Relaxed structures from a DFT study of the aqueous half-reaction [Cu(C4H4O5)(H2O)5] + e⁻ ⇌ [Cu(C4H4O5)(H2O)2]⁻ + 3 H2O; ligand, in any protonation state: L-malate

They can include metastable forms and fragments. Learned potentials proposed many of the starting structures.

A dissolved species (4 C, 1 Cu, 6 H and 6 O atoms, charge -1, singlet), relaxed in B3LYP-D4 in a continuum of water:
17
pbc="F F F"
Cu 1.018 1.559 1.106
O 0.127 -0.492 0.929
C 0.504 -0.992 -0.35
C -0.601 -0.731 -1.389
C -1.988 -1.232 -0.961
O -2.764 -1.671 -1.842
O -2.282 -1.134 0.276
C 1.811 -0.33 -0.813
O 2.145 0.782 -0.271
O 2.464 -0.887 -1.715
H 0.693 -2.077 -0.283
H -0.694 0.359 -1.547
H -0.324 -1.183 -2.35
O 0.2 2.806 2.368
H -0.86 -0.656 0.972
H 0.788 3.484 2.739
H -0.238 2.394 3.132

A dissolved species (4 C, 1 Cu, 10 H and 8 O atoms, charge -1, singlet), relaxed in B3LYP-D4 in a continuum of water:
23
pbc="F F F"
Cu 0.895 -2.163 0.026
O -2.056 3.394 -0.995
C -1.225 2.375 -0.456
C -1.777 0.992 -0.852
C -1.119 -0.153 -0.097
O -0.482 -1.016 -0.787
O -1.239 -0.19 1.155
C 0.227 2.581 -0.942
O 0.404 3.485 -1.8
O 1.124 1.843 -0.453
H -1.224 2.457 0.644
H -2.849 0.987 -0.598
H -1.675 0.845 -1.936
O 2.196 -3.702 0.131
O 2.221 -0.378 0.703
O 0.02 -2.25 2.321
H 1.784 0.415 0.309
H -0.604 -2.989 2.379
H 2.274 -4.071 1.026
H -0.515 -1.488 1.965
H 1.983 -4.46 -0.437
H -1.469 3.887 -1.605
H 3.102 -0.401 0.3

A dissolved species (4 C, 1 Cu, 8 H and 7 O atoms, charge -1, singlet), relaxed in B3LYP-D4 in a continuum of water:
20
pbc="F F F"
Cu 0.013 1.854 -0.03
O 1.971 -1.554 0.544
C 0.569 -1.601 0.32
C -0.212 -1.103 1.555
C 0.42 0.083 2.288
O 0.878 -0.1 3.435
O 0.451 1.236 1.724
C 0.212 -0.89 -1.002
O -0.998 -0.869 -1.348
O 1.177 -0.409 -1.665
H 0.264 -2.651 0.158
H -1.233 -0.835 1.243
H -0.289 -1.928 2.273
O 0.545 2.204 -1.944
O -2.223 1.434 -0.493
H 2.334 -1.087 -0.234
H -0.206 2.405 -2.526
H 0.82 1.278 -2.168
H -1.973 0.564 -0.884
H -2.52 1.97 -1.245

A dissolved species (4 C, 1 Cu, 6 H and 6 O atoms, charge -1, singlet), relaxed in B3LYP-D4 in a continuum of water:
17
pbc="F F F"
Cu 1.536 -3.15 -0.047
O -0.847 0.316 1.418
C -0.89 0.271 -0.008
C -0.214 1.513 -0.62
C -0.725 2.842 -0.098
O -0.821 3.839 -0.794
O -1.031 2.901 1.196
C -0.208 -0.996 -0.543
O -0.391 -1.33 -1.722
O 0.54 -1.59 0.311
H -1.949 0.245 -0.303
H 0.867 1.486 -0.392
H -0.326 1.507 -1.712
O 2.514 -4.672 -0.397
H -0.061 -0.192 1.697
H -0.935 1.994 1.599
H 2.942 -4.983 0.415

A dissolved species with 12 outer waters (4 C, 1 Cu, 34 H and 20 O atoms, charge -1, singlet), relaxed in B3LYP-D4 in a continuum of water:
59
pbc="F F F"
Cu 0.734 -0.984 -0.007
O -2.734 4.234 0.557
C -1.788 3.184 0.722
C -2.286 1.914 0.001
C -1.474 0.684 0.352
O -0.79 0.136 -0.58
O -1.489 0.259 1.532
C -0.423 3.651 0.178
O -0.419 4.711 -0.491
O 0.589 2.934 0.429
H -1.678 2.971 1.797
H -3.32 1.739 0.335
H -2.289 2.079 -1.085
O 1.758 -2.697 -0.019
O 1.867 0.578 1.072
O -0.938 -2.278 2.528
H 1.35 1.405 0.943
H -1.36 -2.913 1.902
H 1.849 -2.966 0.934
H -1.076 -1.387 2.13
H 1.163 -3.367 -0.448
H -2.277 4.893 -0.008
H 2.686 0.692 0.523
O 1.631 -3.058 2.634
H 0.666 -2.801 2.653
H 1.694 -3.912 3.086
O 2.62 -0.55 3.498
H 2.353 -0.066 2.684
H 2.351 -1.472 3.307
O -0.993 -2.03 -2.637
H -1.181 -1.363 -1.952
H -0.159 -1.699 -3.061
O 3.972 0.84 -0.637
H 3.827 0.028 -1.172
H 3.509 1.566 -1.112
O 0.287 1.427 -2.802
H -0.15 1.062 -2
H 1.019 1.983 -2.457
O -3.205 1.225 3.443
H -2.591 0.895 2.743
H -3.43 0.438 3.96
O 1.302 -0.961 -3.695
H 1.025 -0.053 -3.415
H 2.062 -1.188 -3.115
O 2.356 2.874 -1.593
H 2.623 3.752 -1.902
H 1.77 3.027 -0.801
O -5.291 3.756 -0.433
H -4.389 3.923 -0.077
H -5.806 4.534 -0.171
O -0.137 -4.156 -1.231
H 0.006 -4.923 -1.806
H -0.476 -3.422 -1.817
O 3.425 -1.583 -1.937
H 2.991 -2.11 -1.229
H 4.161 -2.125 -2.261
O -2.027 -4.114 0.772
H -1.361 -4.228 0.053
H -2.108 -4.988 1.182

A dissolved species with 12 outer waters (4 C, 1 Cu, 30 H and 18 O atoms, charge -1, singlet), relaxed in B3LYP-D4 in a continuum of water:
53
pbc="F F F"
Cu 1.288 2.109 -0.002
O 0.413 0.039 -0.256
C 1.148 -0.692 -1.229
C 0.332 -0.876 -2.525
C -1.076 -1.412 -2.26
O -1.518 -2.359 -2.953
O -1.734 -0.824 -1.34
C 2.468 0.026 -1.533
O 2.624 1.217 -1.103
O 3.324 -0.588 -2.205
H 1.408 -1.684 -0.823
H 0.215 0.104 -3.018
H 0.871 -1.543 -3.207
O 0.294 3.346 1.093
H -0.553 -0.124 -0.468
H 0.78 3.53 1.947
H -0.592 2.984 1.366
O 2.362 1.078 3.617
H 2.498 0.745 4.516
H 1.697 0.462 3.206
O 3.137 -3.25 -2.907
H 3.183 -2.299 -2.646
H 4.043 -3.575 -2.801
O 1.669 3.678 3.354
H 1.911 2.731 3.531
H 1.114 3.946 4.102
O -2.099 -0.165 2.772
H -2.551 -0.347 3.609
H -2.633 -0.619 2.066
O -4.822 -3.489 0.118
H -4.537 -3.493 -0.832
H -5.786 -3.392 0.091
O -3.482 -1.147 0.674
H -4.014 -1.973 0.58
H -2.876 -1.143 -0.107
O -4.369 1.501 0.311
H -4.179 0.544 0.417
H -3.632 1.93 0.791
O -3.977 -3.375 -2.474
H -3.968 -4.225 -2.938
H -3.072 -2.986 -2.623
O 4.841 2.835 -1.364
H 5.244 2.883 -0.484
H 4.054 2.252 -1.249
O 5.731 0.62 -2.917
H 5.633 1.465 -2.432
H 4.893 0.154 -2.692
O -2.113 2.411 1.87
H -2.446 2.994 2.569
H -2.079 1.507 2.279
O 0.621 -0.609 2.412
H -0.326 -0.488 2.648
H 0.638 -0.412 1.447
